DFT results

Crystal; Space group; Method; Result
GaSCl; Pca21; r2SCAN+rVV10; net magnetization 0.00 μB per atom
Ho2Ir5B4; Fmmm; r2SCAN+rVV10; volume per atom 13.6 Å3/atom
Ho2 Se2 Te1; No. 71; HSE06 hybrid DFT; κ_ph at 300 K along the most thermally conductive direction, from the BTE at the HSE06 level 3.85 W/mK
N1 Ti4(111) surface; No. 12; r2SCAN meta-GGA; E_vac − E_F 4.02 eV